{"formula": "MnRuGa2", "sg": "No. 123", "xc": "r²SCAN", "bulk modulus B [GPa]": 158}
{"formula": "Ti2TcCo", "sg": "No. 225", "xc": "r2SCAN+DMFT at 600 K with a fixed double counting, paramagnetic", "gap in the paramagnetic DMFT spectral function [eV]": 0.0, "DMFT mass enhancement": 1.25, "DMFT Sommerfeld coefficient Cel/T per formula unit [mJ/(mol K²)]": 5.0, "highest DMFT-calculated instantaneous local moment along the quantization axis [μ_B]": 1.58, "largest dynamically screened local magnetic moment along a single axis in the paramagnetic phase (DMFT) [μ_B]": 0.16}